Crystal & Symmetry & System & Method & Mean electronic relative permittivity & Long-wavelength refractive index (mean over directions) \\
\hline
Rb$_{2}$SeCl$_{4}$IBr & I4mm, tetragonal & +1.2% biaxial strain in the (110) plane & PBEsol & 4.190 & 2.047 \\